DFT results

ordered Zn₀.₇₅Cd₀.₂₅S₀.₂₅Te₀.₇₅ (No. 8) / DFT (r2SCAN) / crystal density: 5.449 g cm⁻³ / mean nearest-neighbor separation: 2.497 Å / lattice constant a: 8.580 Å / b: 8.545 Å / cell parameter along the c axis: 7.353 Å / conventional unit cell angle β: 125.1 degrees
Ba6Cu2AuBi3 (Immm) / DFT (r2SCAN) / crystal density: 6.771 g cm⁻³ / mean nearest-neighbor separation: 3.605 Å / lattice constant a: 5.896 Å / b: 8.342 Å / cell parameter along the c axis: 17.70 Å / average distance from the Ba site to its 8 nearest neighbors: 3.612 Å